Q: What does r2SCAN + spin-orbit coupling give for TiVBi (I4/mmm, tetragonal)?
A: The m_L(Ti) with spins along the c direction is -0.025 μ_B.

Task: estimate the r2SCAN+rVV10 result for Bi(0001)/MgO(001).
Answer: interface distance d_int 3.25 Å

Task: estimate the r2SCAN with HSE06 band edges result for a Cl atom occupying an O lattice site in Ruddlesden-Popper Sr2TiO4 (4e site, x = 0, y = 0, z = 0.16, in the growth limit that most favours the defect) (remark: further charges may be stable).
Answer: defect formation energy at mid-gap -0.80 eV

Q: What does r2SCAN with HSE06 band edges give for a F atom occupying an O lattice site in LaAuO (P4/nmm, tetragonal) (in the growth limit that most favours this defect) (remark: further charges may be stable; The perfect crystal gains by a distortion that a defect or a carrier set off in another calculation, so it is probably unstable at 0 K, and these numbers are for the undistorted form; Its formation energy is below zero at every Fermi level, so either the crystal takes up this defect in bulk, or a competing phase that would limit it isn't listed)?
A: The defect formation energy at mid-gap is -0.39 eV.

Task: estimate the r2SCAN + spin-orbit coupling result for BaMg5Sb4 (P-3m1, trigonal) (remark: The undoped crystal's own electrons and holes change the coefficient by 10 μV/K or more up to 10¹⁸ per cm³ at 600 K and up to 10¹⁹ at 900 K, and the second set's often at heavier doping and lower temperature too. Those values, of which some even have their sign reversed, hang on the gap, and on giving electrons and holes the same relaxation time. r2SCAN usually makes a gap too narrow. HSE06 gives these bands a gap of 0.65 eV).
Answer: intrinsic S at 300 K -80 uV/K

Q: What does r2SCAN + spin-orbit coupling give for MnZn2 (P-62m, hexagonal)?
A: The m_L(Mn) with spins along the c direction is 0.009 μ_B and the orbital magnetic moment of manganese with spins along the a axis is 0.007 μ_B.

Q: What does r2SCAN + spin-orbit coupling give for holes in C18H24CdN10O6 (P-1) (remark: The holes are so heavy that they may hop rather than move in bands, which the calculation assumes)?
A: The thermoelectric power (TEP) at 300 K with doping of 1e+21 per cubic centimetre is 79 uV/K.

Q: What does HSE give for a Ru atom occupying a Hf site in glassy HfSiNO (atomic ratio Hf:Si:N:O = 18.2:18.2:18.2:45.5) (remark: this method failed its lab check in oxides; a learned potential made the glass)?
A: The σ of ε(+1/0) − E_VBM over sites is 0.27 eV, the σ of ε(0/-1) − E_VBM over sites is 0.23 eV and the σ of ε(-1/-2) − E_VBM over sites is 0.18 eV.

Task: estimate the r2SCAN with HSE06 band edges result for Ho on Ba's site in Ba2NH (R-3m) (remark: further charges may be stable; 4f levels left out).
Answer: charge-state transition level (+/0) referenced to the VBM 1.98 eV

Q: What does r²SCAN give for PtCu4Au4 (I4/mmm, tetragonal)?
A: The electric field gradient V_zz at Pt is 10.8 ×10²¹ V/m² and the asymmetry parameter η of the Pt EFG tensor is 0.00.

Task: estimate the HSE06 + spin-orbit coupling result for p-type conduction in HfGa2 (I41/amd, tetragonal).
Answer: (PF/τ)_max (300 K) 1.0 ×10¹⁰ W/(m K² s) and (PF/τ)_max (600 K) 2.2 ×10¹⁰ W/(m K² s)

Task: estimate the r²SCAN result for Cs2DyNp3O12 (R-3m, rhombohedral).
Answer: ΔE_f with SOC -3.018 eV/atom